First-principles data

DFT-r2SCAN run on Cr2SbO6 (space group P42/mnm) finished: volume per atom = 10.3 Å³ per atom
DFT-r2SCAN run on V13O16 (space group I-43m) finished: energy gain of noncollinear order over the lowest collinear state = 0.0 meV per magnetic atom, frozen-geometry noncollinear (NCL) energy gain = 0.0 meV per magnetic atom, energy gain of noncoplanar order over the lowest coplanar or collinear state = 0.0 meV per magnetic atom, energy gain ΔE of the lowest spin order identified, collinear or noncollinear, vs. the candidate's own order = 0.0 meV per magnetic atom, resultant moment per magnetic site with spin orientations relaxed = 0.00 μB, magnetization allowing for noncollinear spins = 0.00 T